{"compound": "MgSnO3", "space_group": "P21/c", "method": "DD-RSH-CAM with spin-orbit coupling", "theoretical lowest direct band-to-band transition energy minus band gap in DD-RSH-CAM [eV]": 0.14}
{"compound": "rhombohedral B₂HfO₆Pb", "space_group": "R3̄", "method": "DD-RSH-CAM with spin-orbit coupling", "theoretical lowest direct band-to-band transition energy minus band gap in DD-RSH-CAM [eV]": 0.18}
{"compound": "rhombohedral CO₄Th₃", "space_group": "R3̄m", "method": "DD-RSH-CAM with spin-orbit coupling", "theoretical lowest direct band-to-band transition energy minus band gap in DD-RSH-CAM [eV]": 0.00}
{"compound": "rhombohedral As₂CaCd₂Se₂Sr₂", "space_group": "R3̄m", "method": "DD-RSH-CAM with spin-orbit coupling", "theoretical lowest direct band-to-band transition energy minus band gap in DD-RSH-CAM [eV]": 0.02}
{"compound": "Tl3Zn2Ta3O14", "space_group": "R-3m", "method": "DD-RSH-CAM with spin-orbit coupling", "theoretical lowest direct band-to-band transition energy minus band gap in DD-RSH-CAM [eV]": 0.17}
{"compound": "tetragonal AgBa₂InTe₄", "space_group": "I4̄2m", "method": "DD-RSH-CAM with spin-orbit coupling", "theoretical lowest direct band-to-band transition energy minus band gap in DD-RSH-CAM [eV]": 0.09}
{"compound": "triclinic BLaN₂", "space_group": "P1̄", "method": "DD-RSH-CAM with spin-orbit coupling", "theoretical lowest direct band-to-band transition energy minus band gap in DD-RSH-CAM [eV]": 0.15}
{"compound": "cubic Ag₃Ge₅P₆", "space_group": "I4̄3m", "method": "DD-RSH-CAM with spin-orbit coupling", "theoretical lowest direct band-to-band transition energy minus band gap in DD-RSH-CAM [eV]": 0.06}
{"compound": "cubic DyO₆Tm₃", "space_group": "Ia3̄", "method": "DD-RSH-CAM", "remark": "4f levels left out", "theoretical lowest direct band-to-band transition energy minus band gap in DD-RSH-CAM [eV]": 0.03}
{"compound": "α-gallium oxide", "space_group": "R3̄c", "method": "DD-RSH-CAM with spin-orbit coupling", "theoretical lowest direct band-to-band transition energy minus band gap in DD-RSH-CAM [eV]": 0.21}
{"compound": "cubic AlP (aluminum phosphide)", "space_group": "Fd3̄", "method": "DD-RSH-CAM", "theoretical lowest direct band-to-band transition energy minus band gap in DD-RSH-CAM [eV]": 0.10}
{"compound": "trigonal Na₆S₅Se", "space_group": "P31m", "method": "DD-RSH-CAM with spin-orbit coupling", "theoretical lowest direct band-to-band transition energy minus band gap in DD-RSH-CAM [eV]": 1.01}